| formula | space group | case | method | remark | result | lab value |
|---|---|---|---|---|---|---|
| TaNaO3 | Cmcm, No. 63 | neutral Ta-on-Na antisite (Ta_Na) (4-fold site), calculated in a cell of 40 atoms | SCAN+rVV10 | doubtful: the moment doesn't fit the electron count, so bands are partly filled on this k-mesh | calculated maximum gap around the Fermi energy 2.677 eV; calculated energy gap between occupied and unoccupied states 0.000 eV | undoped TaNaO3 (perovskite): band gap = 4.0 eV (approximate value) |
| ZrNbFe3Co | R3m | - | mBEEF | not the ground state; doubtful: it includes the strain energy of another functional's geometry | formation energy from the elements -0.13 eV per atom | - |
| AuPtRh2Mg4 | R-3m, No. 166 | neutral Pt-site vacancy (V_Pt), 32-atom supercell, referenced to the pure elements | vdW-DF-cx | doubtful: it includes the strain energy of another functional's geometry | formation energy E_f 2.17 eV | - |
| Pt3TiTa4 | Cmmm, No. 65 | - | LAK | - | density of electronic states g(E) within roughly 0.4 eV on either side of the Fermi level 0.665 states/eV per atom | - |
| Cd5MgTe6 | P2, No. 3 | neutral native Mg interstitial (Mg_i), calculated in a cell of 24 atoms | hybrid DFT (HSE06) | doubtful | net magnetic moment of the simulation cell (spin only) 0.246 μ_B; maximum local spin moment 0.014 μ_B | - |
| Sn7ScRh4 | Immm, No. 71 | near configuration | hybrid DFT (HSE06) | doubtful: it includes the strain energy of another functional's geometry | defect–defect interaction energy (negative if attractive) 0.109 eV | - |
| EuRbS2 | R-3m, No. 166 | P-on-S substitution (P_S), 1/14 substitution | DFT-PBEsol | - | density of electronic states g(E) within roughly 0.4 eV on either side of the Fermi level 1.378 states/eV per atom; spin polarization around the Fermi energy 93.57 %; net magnetic moment of the simulation cell (spin only) 41 μ_B; maximum local spin moment 6.365 μ_B | - |
| TiRu2Si | Fm-3m | (110) surface, 18.9 Å film | r2SCAN+SOC | - | density of electronic states g(E) within roughly 0.2 eV on either side of the Fermi level 0.224 states/eV per atom | - |
| AuPd2Si4 | R-3m, No. 166 | - | PET-OMAD-S (machine-learned potential) | - | c44 26.73 GPa; Poisson's ratio (Voigt–Reuss–Hill average) 0.405; polycrystalline P-wave velocity 4.825 km/s; polycrystalline transverse sound velocity 1.929 km/s; elastic Debye temperature θD 257.6 K | - |
| Hf3S4Te2 | P3m1 | - | r2SCAN+D3(BJ)-ATM | - | density of electronic states g(E) within roughly 0.4 eV on either side of the Fermi level 0.192 states/eV per atom | - |
| InScYN3 | Pmmn, No. 59 | (010)-oriented surface, 4.7 Å thick | hybrid DFT (HSE06) | - | specific surface energy 0.93 J/m^2 | - |
| Pb2Sn2MgSe5 | Cm, No. 8 | - | optB88-vdW | doubtful: it includes the strain energy of another functional's geometry | formation energy from the elements -0.74 eV per atom | - |